r2SCAN with HSE06 band edges run on YCuSe2 (yttrium copper selenide) (C2/m, monoclinic), interstitial H (H(i)), at the allowed chemical potentials that minimize its formation energy finished: formation energy E_f of the defect with charge +1 for a Fermi level at the top of the valence band = 1.06 eV, formation energy E_f of the defect with charge 0 for a Fermi level at the top of the valence band = 2.10 eV, formation energy E_f of the defect with charge -1 for a Fermi level at the top of the valence band = 2.85 eV
r2SCAN+rVV10 with HSE06 band edges run on BiInSe3 (R3m), Sn on In's site, in the growth that favours it most finished: formation energy E_f of the defect with charge +1 for a Fermi level at the top of the valence band = -0.41 eV, formation energy E_f of the defect with charge 0 for a Fermi level at the top of the valence band = 0.36 eV, formation energy E_f of the defect with charge -1 for a Fermi level at the top of the valence band = 1.17 eV
r2SCAN with HSE06 band edges run on SrCuAs (strontium copper arsenide) (P6_3/mmc, hexagonal), C replacing As (C(As)), at the allowed chemical potentials that minimize its formation energy (remark: further charges may be stable) finished: formation energy E_f of the defect with charge -1 for a Fermi level at the top of the valence band = 2.69 eV
r2SCAN with HSE06 band edges run on KNaO5SmTa (P4/nmm, tetragonal), Zr replacing Sm (Zr(Sm)), at the allowed chemical potentials that minimize its formation energy (remark: further charges may be stable) finished: formation energy E_f of the defect with charge +1 for a Fermi level at the top of the valence band = -2.50 eV, formation energy E_f of the defect with charge -1 for a Fermi level at the top of the valence band = 7.04 eV
r2SCAN with HSE06 band edges run on AsCuGa2Se2 (I-4m2, tetragonal), As-on-Se antisite defect (As(Se)), at the allowed chemical potentials that minimize its formation energy (remark: further charges may be stable) finished: formation energy E_f of the defect with charge 0 for a Fermi level at the top of the valence band = 0.57 eV, formation energy E_f of the defect with charge -1 for a Fermi level at the top of the valence band = 1.04 eV
r2SCAN with HSE06 band edges run on Na3O3Sb (I-43m, cubic), Sb vacancy (V(Sb)), at the allowed chemical potentials that minimize its formation energy (remark: further charges may be stable) finished: formation energy E_f of the defect with charge +2 for a Fermi level at the top of the valence band = 4.28 eV, formation energy E_f of the defect with charge +1 for a Fermi level at the top of the valence band = 4.22 eV, formation energy E_f of the defect with charge 0 for a Fermi level at the top of the valence band = 5.57 eV, formation energy E_f of the defect with charge -1 for a Fermi level at the top of the valence band = 7.19 eV, formation energy E_f of the defect with charge -2 for a Fermi level at the top of the valence band = 9.74 eV, formation energy E_f of the defect with charge -3 for a Fermi level at the top of the valence band = 13.06 eV
r2SCAN with HSE06 band edges run on La2O9SiTi2 (C2/m, monoclinic), Si vacancy (V(Si)), at the allowed chemical potentials that minimize its formation energy finished: formation energy E_f of the defect with charge -3 for a Fermi level at the top of the valence band = 11.47 eV, formation energy E_f of the defect with charge -4 for a Fermi level at the top of the valence band = 14.02 eV
r2SCAN+rVV10 with HSE06 band edges run on 3R-MoTe2, Ta replacing Mo (Ta(Mo)), at the allowed chemical potentials that minimize its formation energy finished: formation energy E_f of the defect with charge 0 for a Fermi level at the top of the valence band = 0.36 eV, formation energy E_f of the defect with charge -1 for a Fermi level at the top of the valence band = 0.44 eV